| Compound | System | Theory | Remark | Arrhenius activation energy of molecular desorption at 250 °C [eV] | log10(ν_des / s⁻¹) for desorption of the intact molecule at 250 °C | log10 of the first-order rate constant for molecular desorption in s⁻¹ at 150 °C | log10 of the first-order rate constant for molecular desorption in s⁻¹ at 250 °C | log10 of the first-order rate constant for molecular desorption in s⁻¹ at 350 °C |
|---|---|---|---|---|---|---|---|---|
| a-HfO2 (6.7 OH/nm²) | HfCl4 adsorbed on a full inhibitor layer of ethanethiol (bound by EtSH + OH* → C2H5S* + H2O; 3.3 per nm²), less one molecule per cell,, surface cell area 1.19 nm² | transition-state theory on r2SCAN+rVV10 | not checked against measurements; one patch of a glass that a learned potential made; with estimated vibrations | 2.06 | 18.2 | -6.4 | -1.7 | 1.5 |
| O-terminated TiN(111) with 1 ML O on the sites of the next N layer and H on 1/3 of the O atoms | bis(ethylcyclopentadienyl)ruthenium adsorbed on a full inhibitor layer of trimethoxy(propyl)silane (bound by Si(nPr)(OMe)3 + H* → SiC5H13O2* + CH4O; 1.8 per nm²), surface cell area 1.62 nm² | transition-state theory on r2SCAN+rVV10 | not checked against measurements; with estimated vibrations | 0.73 | 18.2 | 9.6 | 11.2 | 12.3 |
| a-SiO2 (4.1 OH/nm²) | tris(acetylacetonato)ruthenium adsorbed on a full inhibitor layer of acetic acid (bound by AcOH + OH* → C2H3O2* + H2O; 3.4 per nm²), surface cell area 1.45 nm² | transition-state theory on r2SCAN+rVV10 | not checked against measurements; crowded by its periodic images; one patch of a glass that a learned potential made; the slab has a lower form; with estimated vibrations | 1.16 | 19.3 | 5.4 | 8.1 | 9.9 |
| bare ruthenium(0001) | triethylaluminium adsorbed on a full inhibitor layer of (dimethylamino)trimethylsilane (bound by SiMe3(NMe2) → SiC5H14N* + ½ H2; 1.9 per nm²), less one molecule per cell,, surface cell area 1.57 nm² | transition-state theory on r2SCAN+rVV10 | not checked against measurements; with estimated vibrations | 2.56 | 19.9 | -10.6 | -4.8 | -0.8 |